Simulation summary

| Formula | Symmetry | Case | Theory | Remark | γ_surf [J/m²] | experiment |
|---|---|---|---|---|---|---|
| Zr₂Fe₃Si(101̄0) surface | P6₃/mmc, No. 194 | thickness t = 4.3 Å | PBEsol | - | 2.64 | - |
| Ba₃IrO₇(100) surface | P4/mbm, No. 127 | thickness t = 7.8 Å | r2SCAN | - | 0.33 | - |
| SrB₆(110) surface | Pm3̄m, No. 221 | thickness t = 5.9 Å | PBEsol+D3(BJ) | doubtful: it includes the strain energy of another functional's geometry | 3.31 | - |
| SrGeN₂(001) surface | P2₁/c, No. 14 | thickness t = 13.1 Å | SCAN+rVV10 | doubtful: it includes the strain energy of another functional's geometry | 1.41 | - |
| Nb₄InC₂Bi(112̄0) surface | P6̄m2, No. 187 | thickness t = 8.1 Å | PBEsol | - | 2.09 | - |
| RaN₂(010) surface | C2/c, No. 15 | thickness t = 6.7 Å | PET-MAD-S 1.6 (machine-learned potential) | - | 0.55 | - |
| ScHfN₂(112̄0) surface | R3̄m, No. 166 | thickness t = 6.3 Å | HSE06 | doubtful: it includes the strain energy of another functional's geometry | 3.14 | - |
| ScPtAgZn(110) surface | F4̄3m, No. 216 | thickness t = 11.3 Å | SCAN+rVV10 | doubtful: it includes the strain energy of another functional's geometry | 1.38 | - |
| Ti₅ZnSb₂(101) surface | I4/mcm, No. 140 | thickness t = 6.9 Å | PBEsol | - | 1.77 | - |
| Hf₆Fe₅Co(001) surface | Immm, No. 71 | thickness t = 13.2 Å | PBEsol | - | 2.43 | - |
| Pb5STe4 | C2/m | (010) surface, 4.5 Å film | r²SCAN+rVV10 | - | 0.33 | - |
| HfZr₃Sb₂P₂(112̄0) surface | P3m1, No. 156 | thickness t = 9.5 Å | PBEsol | - | 1.77 | - |
| Mo4AlS8 | I-4m2 | (001) surface, 4.8 Å film | SevenNet-l3i5 (machine-learned potential) | - | 0.46 | - |
| La₂Ni(110) surface | C2/m, No. 12 | thickness t = 10.5 Å | BLYP | doubtful: it includes the strain energy of another functional's geometry | 0.71 | - |
| Sr4Cu2Al3 | C2/m | (110) surface, 15.5 Å film | r²SCAN+SOC | doubtful: it includes the strain energy of another functional's geometry | 0.73 | - |
| Fe3CoNi | R3m | (11-20) surface, 4.9 Å film | r2SCAN | not the ground state; doubtful: it includes the strain energy of another functional's geometry | 2.27 | - |
| CaCO₃-IIIb(100) surface | - | thickness t = 8.7 Å | r2SCAN | doubtful: it includes the strain energy of another functional's geometry | 0.46 | CaCO3 (R-3c): surface energy 0.23 J/m² (single crystal, 298 K) |
| La4YSn3 | I4/mcm | (101) surface, 11.1 Å film | MACE-MPA-0 (machine-learned potential) | - | 0.77 | - |
| ordered NbW₀.₈Mo₀.₂(110) surface | P4/mmm, No. 123 | thickness t = 6.8 Å | HSE06 | doubtful: it includes the strain energy of another functional's geometry | 3.12 | - |
| kotulskite (PdTe) | P6₃/mmc, No. 194 | (101̄0) surface, thickness t = 14.4 Å | LDA | doubtful: it includes the strain energy of another functional's geometry | 0.69 | - |
| Ta₄C₂SbAs(112̄0) surface | P6̄m2, No. 187 | thickness t = 6.6 Å | HSE06 | doubtful: it includes the strain energy of another functional's geometry | 2.24 | - |
| RhAg₃Zn₄(110) surface | P4/mmm, No. 123 | thickness t = 4.3 Å | r2SCAN | - | 1.16 | - |
| FrSnAs(101̄0) surface | P6₃mc, No. 186 | thickness t = 14.6 Å | PBEsol | - | 0.42 | - |
| L12 VIr₃(311) surface | - | thickness t = 4.6 Å | LDA | doubtful: it includes the strain energy of another functional's geometry | 3.84 | - |